With harmonic transition-state theory on rev-vdW-DF2, we obtain for the bond scission of adsorbed CH3C(CH)OH that gives CH3C(C)OH* and H* on copper (111) (remark: this method missed its lab check on barriers) a log10 of the forward rate coefficient in s⁻¹ at 200 °C of 4.4, a log10 of the forward rate coefficient in s⁻¹ at 300 °C of 5.9, a log10 of the forward rate coefficient in s⁻¹ at 400 °C of 7.0 and a log10 of the reverse rate constant in s⁻¹ at 300 °C, per site at unit coverages of 7.5.
With harmonic transition-state theory on optB88-vdW//rev-vdW-DF2, we obtain for the reaction Mo(N(CH3)2)4* → Mo(CH3NCH2)(N(CH3)2)3* + H* on Mo(321) (remark: the same calculation in rev-vdW-DF2 missed its lab check on barriers; the barrier may be far too high, as the path may not begin at the reactant's lowest pose) a log10 of the forward rate coefficient in s⁻¹ at 200 °C of 8.8, a log10 of the forward rate coefficient in s⁻¹ at 300 °C of 9.5, a log10 of the forward rate coefficient in s⁻¹ at 400 °C of 10.1, a log10 of the reverse rate constant in s⁻¹ at 300 °C, per site at unit coverages of 1.2 and a log10 of the reaction probability per gas-surface collision at 300 °C of 0.0.
With harmonic transition-state theory on r²SCAN+rVV10//rev-vdW-DF2, we obtain for the decomposition of surface-bound H2O to surface-bound OH and H on Rh(111) with 11.9 coadsorbed O atoms per nm² (1.01 nm² cell) (remark: the same calculation in rev-vdW-DF2 missed its lab check on clean surfaces' barriers; the slab's lower magnetic state isn't used) a log10 of the forward rate coefficient in s⁻¹ at 200 °C of -2.3, a log10 of the forward rate coefficient in s⁻¹ at 300 °C of 0.3, a log10 of the forward rate coefficient in s⁻¹ at 400 °C of 2.1, a log10 of the reverse rate constant in s⁻¹ at 300 °C, per site at unit coverages of 11.6 and a log10 of the probability of reaction per impinging gas molecule at 300 °C, provided the layer does not block it of -8.3.
Calculations on the bond scission of adsorbed CH3CHC(O)CHCCHCHCH that gives CH3CHC(O)CHCCHCHC* and H* on ruthenium (0001) with harmonic transition-state theory on r²SCAN+rVV10//rev-vdW-DF2 (remark: the same calculation in rev-vdW-DF2 missed its lab check on barriers) yield a log10 of the forward rate coefficient in s⁻¹ at 200 °C of 11.1, a log10 of the forward rate coefficient in s⁻¹ at 300 °C of 11.5, a log10 of the forward rate coefficient in s⁻¹ at 400 °C of 11.8 and a log10 of the reverse rate constant in s⁻¹ at 300 °C, per site at unit coverages of 7.4.
With harmonic transition-state theory on RPBE//rev-vdW-DF2, we obtain for the reaction Nb(CH3)3Cl2* + SiH3* → Nb(CH3)3Cl* + SiH3Cl* on Si-terminated NbSi2(10-12) (remark: the barrier may be too low, as DFT didn't follow the whole path) a log10 k_fwd (s⁻¹ per site, unit coverages) at 200 °C of 5.4, a log10 k_fwd (s⁻¹ per site, unit coverages) at 300 °C of 6.9, a log10 k_fwd (s⁻¹ per site, unit coverages) at 400 °C of 8.0 and a log10 of the reverse rate constant in s⁻¹ at 300 °C, per site at unit coverages of 1.7.
With harmonic transition-state theory on optB88-vdW//rev-vdW-DF2, we obtain for HCN_ads → CN_ads + H_ads on silicon-terminated NiSi2(111) (remark: the same calculation in rev-vdW-DF2 missed its lab check on barriers) a log10 of the forward rate coefficient in s⁻¹ at 200 °C of 6.4, a log10 of the forward rate coefficient in s⁻¹ at 300 °C of 7.7, a log10 of the forward rate coefficient in s⁻¹ at 400 °C of 8.7, a log10 of the reverse rate constant in s⁻¹ at 300 °C, per site at unit coverages of 4.4 and a log10 of the reaction probability per gas-surface collision at 300 °C of -1.9.
Calculations on the reaction H2O* + F* → HF* + OH* on Ir(111) precovered with 13.6 F per nm² (1.03 nm² cell) with harmonic transition-state theory on optB88-vdW//rev-vdW-DF2 (remark: the same calculation in rev-vdW-DF2 missed its lab check on clean surfaces' barriers; the barrier may be too low, as DFT didn't follow the whole path; may be too fast, as any rise to the separated fragments isn't counted) yield a log10 k_fwd (s⁻¹ per site, unit coverages) at 200 °C of 7.3, a log10 k_fwd (s⁻¹ per site, unit coverages) at 300 °C of 8.4 and a log10 k_fwd (s⁻¹ per site, unit coverages) at 400 °C of 9.1.
Calculations on BC_ad → B_ad + Cad on Al3Ta(110) (Al termination) with harmonic transition-state theory on RPBE//rev-vdW-DF2 yield a log10 of the forward rate coefficient in s⁻¹ at 200 °C of -10.5, a log10 of the forward rate coefficient in s⁻¹ at 300 °C of -6.5, a log10 of the forward rate coefficient in s⁻¹ at 400 °C of -3.6 and a log10 of the reverse rate constant in s⁻¹ at 300 °C, per site at unit coverages of 8.8.
With harmonic transition-state theory on r²SCAN+rVV10//rev-vdW-DF2, we obtain for C2H5_ads → CH3CH_ads + H_ads on aluminum-terminated RuAl(100) (remark: the same calculation in rev-vdW-DF2 missed its lab check on barriers) a log10 of the forward rate coefficient in s⁻¹ at 200 °C of -6.2, a log10 of the forward rate coefficient in s⁻¹ at 300 °C of -2.9, a log10 of the forward rate coefficient in s⁻¹ at 400 °C of -0.5 and a log10 of the reverse rate constant in s⁻¹ at 300 °C, per site at unit coverages of 6.1.
With harmonic transition-state theory on optB88-vdW//rev-vdW-DF2, we obtain for the elementary step CH3NH2* + * → CH3* + NH2* on Si-terminated TiSi2(111) in the C54 phase (remark: the same calculation in rev-vdW-DF2 missed its lab check on barriers) a log10 of the forward rate coefficient in s⁻¹ at 200 °C of -4.3, a log10 of the forward rate coefficient in s⁻¹ at 300 °C of -1.2, a log10 of the forward rate coefficient in s⁻¹ at 400 °C of 1.0, a log10 of the reverse rate constant in s⁻¹ at 300 °C, per site at unit coverages of -7.7 and a log10 of the reaction probability per gas-surface collision at 300 °C of -11.2.
Calculations on the reaction Cu(cyclo[CH2CH2CHCHCH2CHCHCH])(hfac)* → Cu(hfac)* + cyclo[CH2CH2CHCHCH2CHCHCH]* on Al-terminated θ-CuAl2(001) (hfac: hexafluoroacetylacetonate) with harmonic transition-state theory on rev-vdW-DF2 (remark: this method missed its lab check on barriers; a pose with a barely broken bond is lower; the saddle has no imaginary mode on a rigid slab; further bonds break past the saddle) yield a log10 of the forward rate coefficient in s⁻¹ at 200 °C of 0.6, a log10 of the forward rate coefficient in s⁻¹ at 300 °C of 2.8 and a log10 of the forward rate coefficient in s⁻¹ at 400 °C of 4.4.
With harmonic transition-state theory on RPBE//rev-vdW-DF2, we obtain for the reaction cyclo[CH(SiI2)CHCHCHCH]* → cyclo[CH(SiI)CHCHCHCH]* + I* on Si-terminated hexagonal MoSi2(10-11) (remark: the surface itself rearranges; no saddle, as the path falls straight to the products) a log10 of the forward rate coefficient in s⁻¹ at 200 °C of 6.7, a log10 of the forward rate coefficient in s⁻¹ at 300 °C of 7.5, a log10 of the forward rate coefficient in s⁻¹ at 400 °C of 8.1 and a log10 of the reverse rate constant in s⁻¹ at 300 °C, per site at unit coverages of -2.8.
With harmonic transition-state theory on optB88-vdW//rev-vdW-DF2, we obtain for the bond-breaking step that turns adsorbed NiCl2 into adsorbed NiCl plus chlorine adatom on Al/Ni-terminated NiAl(110) (remark: the same calculation in rev-vdW-DF2 missed its lab check on barriers) a log10 of the forward rate coefficient in s⁻¹ at 200 °C of 9.8, a log10 of the forward rate coefficient in s⁻¹ at 300 °C of 10.2, a log10 of the forward rate coefficient in s⁻¹ at 400 °C of 10.5, a log10 of the reverse rate constant in s⁻¹ at 300 °C, per site at unit coverages of 11.5 and a log10 of the reaction probability per gas-surface collision at 300 °C of 0.0.
Calculations on the elementary step Ta(CH3O)5(ads) + H(ads) → Ta(CH3O)4(ads) + CH3OH(ads) on the Si-terminated (10-12) surface of TaSi2 with harmonic transition-state theory on r²SCAN+rVV10//rev-vdW-DF2 (remark: the same calculation in rev-vdW-DF2 missed its lab check on barriers; the saddle is only one stage's, and another may be higher; DFT didn't follow the whole path) yield a log10 k_fwd (s⁻¹ per site, unit coverages) at 200 °C of -5.6, a log10 k_fwd (s⁻¹ per site, unit coverages) at 300 °C of -2.4, a log10 k_fwd (s⁻¹ per site, unit coverages) at 400 °C of -0.2 and a log10 of the reverse rate constant in s⁻¹ at 300 °C, per site at unit coverages of 0.0.
With harmonic transition-state theory on RPBE//rev-vdW-DF2, we obtain for the elementary step TiF4* + H* → TiF3* + HF* on N/Ti-terminated TiN(100) (remark: freeing the products takes more than this barrier; a reactant or product has no intact minimum) a log10 k_fwd (s⁻¹ per site, unit coverages) at 200 °C of -8.1, a log10 k_fwd (s⁻¹ per site, unit coverages) at 300 °C of -4.3 and a log10 k_fwd (s⁻¹ per site, unit coverages) at 400 °C of -1.7.
With harmonic transition-state theory on RPBE//rev-vdW-DF2, we obtain for hydrogen transfer from adsorbed CH2CH to the N-terminated ε-TaN(10-11) surface to form adsorbed CH2C a log10 of the forward rate coefficient in s⁻¹ at 200 °C of 6.0, a log10 of the forward rate coefficient in s⁻¹ at 300 °C of 7.4, a log10 of the forward rate coefficient in s⁻¹ at 400 °C of 8.4 and a log10 of the reverse rate constant in s⁻¹ at 300 °C, per site at unit coverages of 1.3.
With harmonic transition-state theory on optB88-vdW//rev-vdW-DF2, we obtain for the reaction Sc(cyclo[CCHCHCHCH])Cp2* → ScCp2* + cyclo[CCHCHCHCH]* on Al/Sc-terminated Al3Sc(111) (remark: the same calculation in rev-vdW-DF2 missed its lab check on barriers; the surface itself rearranges) a log10 of the forward rate coefficient in s⁻¹ at 200 °C of 4.5, a log10 of the forward rate coefficient in s⁻¹ at 300 °C of 5.8, a log10 of the forward rate coefficient in s⁻¹ at 400 °C of 6.8 and a log10 of the reverse rate constant in s⁻¹ at 300 °C, per site at unit coverages of 8.0.
Calculations on the reaction CoCp(CO)* → Co(Cp)* + CO* on Al/Co-terminated CoAl(110) with harmonic transition-state theory on r²SCAN+rVV10//rev-vdW-DF2 (remark: the same calculation in rev-vdW-DF2 missed its lab check on barriers; the energy of spin polarization is rev-vdW-DF2's; the slab's lower magnetic state isn't used) yield a log10 of the forward rate coefficient in s⁻¹ at 200 °C of 10.3, a log10 of the forward rate coefficient in s⁻¹ at 300 °C of 10.9, a log10 of the forward rate coefficient in s⁻¹ at 400 °C of 11.3 and a log10 of the reverse rate constant in s⁻¹ at 300 °C, per site at unit coverages of 7.6.
Calculations on the bond-breaking step that turns adsorbed IrI3 into adsorbed IrI2 plus iodine adatom on Al/Ir-terminated IrAl(110) with harmonic transition-state theory on r²SCAN+rVV10//rev-vdW-DF2 (remark: the same calculation in rev-vdW-DF2 missed its lab check on barriers) yield a log10 of the forward rate coefficient in s⁻¹ at 200 °C of 11.5, a log10 of the forward rate coefficient in s⁻¹ at 300 °C of 11.6, a log10 of the forward rate coefficient in s⁻¹ at 400 °C of 11.7 and a log10 of the reverse rate constant in s⁻¹ at 300 °C, per site at unit coverages of 7.5.